DFT results

Within SevenNet-0 (machine-learned potential), YRuPO (P4/nmm) (+0.5% biaxial strain in the (001) plane) is found to have an E_strained − E_unstrained of 0.733 meV atom⁻¹ and a mean in-plane stress σ_∥ (positive = tensile) of 1.491 GPa.

Ag8Ni (I4/mmm) (+3% biaxial strain in the (001) plane, other dimensions held) was studied in PBEsol, where its E_strained − E_unstrained equals 21.10 meV atom⁻¹ and its mean in-plane stress σ_∥ (positive = tensile) equals 6.561 GPa.